Calculated properties

ordered In0.75Ga0.25Te0.25Se0.75 (No. 156)
functional: r2SCAN+rVV10
electron effective mass: 0.10 electron masses

NaLuTi2O6 (No. 38), at a pressure of 7.5 GPa
functional: AM05
remark: doubtful: the k-points may have missed a band edge, or a crossing of bands
electron effective mass: 1.37 electron masses

ordered Ba0.5Sr0.5ZrO3 (No. 123)
functional: PBEsol
electron effective mass: 0.48 electron masses

Ga2CS (No. 156)
functional: PBEsol
electron effective mass: 0.37 electron masses

CuInSn2P4 (I-4)
functional: PBE+rVV10L
remark: doubtful: the gap is so narrow that the bands may be inverted
electron effective mass: 0.03 electron masses

cesium hexachlorotitanate (No. 225)
functional: PBE
electron effective mass: 3.43 electron masses

ScTaO4 (I-4m2), -1.5% uniaxial strain along [100]
functional: GLLB-SC
electron effective mass: 0.66 electron masses

Y2Sc3Al2N7 (Imm2)
functional: PBE
remark: doubtful
electron effective mass: 0.31 electron masses

Al2Ga2P3As (Pm), +1.6% uniaxial strain along [100]
functional: r2SCAN+D4
electron effective mass: 0.27 electron masses

GeSi2O6 (No. 21), under uniaxial strain of -1% in the [001] direction
functional: LDA
electron effective mass: 0.54 electron masses

CaMg2Bi2 (No. 164), under uniaxial strain of -1.5% in the [0001] direction
functional: PBEsol
remark: doubtful
electron effective mass: 0.28 electron masses

MgCdZnTe3 (P3m1)
functional: PBEsol
electron effective mass: 0.09 electron masses

Mo2SSe2Te (Pm)
functional: rev-vdW-DF2
remark: doubtful
electron effective mass: 0.63 electron masses

α-quartz SiO2 (P3221), +3% uniaxial strain along [0001]
functional: PBEsol
electron effective mass: 3.25 electron masses
observed: SiO2 (amorphous): electron mass 0.5 m_e (film, tunnelling effective mass, thermally grown thin oxide, Fowler-Nordheim tunnelling)

ordered W0.75Mo0.25S2 (No. 44), -1% (010) biaxial strain
functional: PBE+D3(BJ)
remark: doubtful
electron effective mass: 0.51 electron masses

MgCdHF3 (No. 63), +1% (001) biaxial strain
functional: PBEsol
electron effective mass: 1.03 electron masses

ZrSiC2 (No. 156)
functional: PBEsol
remark: doubtful
electron effective mass: 0.54 electron masses

monoclinic LiYO2 (P21/c), -2.4% biaxial strain in the (001) plane
functional: vdW-DF-cx
electron effective mass: 0.48 electron masses

Li2PbNb2O7 (No. 139)
functional: PBE
electron effective mass: 0.45 electron masses

CdSnGe2O7 (No. 5), [100] axis strained by +2%, remaining dimensions unchanged
functional: PBEsol
electron effective mass: 0.23 electron masses

Y2ZrSiO7 (No. 8)
functional: r2SCAN
electron effective mass: 0.51 electron masses

B4N3P (No. 8), +2.4% shear deformation between [010] and [100]
functional: r2SCAN
remark: doubtful
electron effective mass: 0.43 electron masses

HgBe3S2Se2 (Pmm2), +2% biaxial strain in the (010) plane
functional: r2SCAN+SOC
electron effective mass: 0.28 electron masses

ordered In0.4Ga0.6P0.4As0.6 (No. 44)
functional: PBEsol
remark: doubtful: the gap is so narrow that the bands may be inverted
electron effective mass: 0.03 electron masses

LuScSi2O7 (No. 12), C2-type order, 67% pairs of dissimilar atoms
functional: PBEsol
electron effective mass: 2.19 electron masses

ordered Sn0.5Ge1.5SiN4 (No. 6)
functional: PBE
electron effective mass: 0.31 electron masses

1:2 ordered perovskite barium magnesium niobate, under uniaxial strain of -2.4% in the [0001] direction
functional: LDA
electron effective mass: 0.69 electron masses

ordered PbHf0.5Ti0.5O3 (No. 123)
functional: r2SCAN
remark: doubtful
electron effective mass: 0.82 electron masses

In2Al4Sb3As3 (No. 8)
functional: r2SCAN
electron effective mass: 0.10 electron masses

Mg3NH3 (No. 221)
functional: GLLB-SC
electron effective mass: 0.49 electron masses

ordered GaP0.25As0.75 (No. 7), +2% (010) biaxial strain
functional: PBEsol
electron effective mass: 0.03 electron masses
observed: GaP0.25As0.75 (alloy, F-43m): electron mass 0.15 m_e (5.7e+18 carriers per cm³, 300 K, n-type, reflectivity and Faraday rotation)

ordered BaZr0.5Ti0.5O3 (No. 25), under uniaxial strain of +0.75% in the [001] direction
functional: LAK
electron effective mass: 2.27 electron masses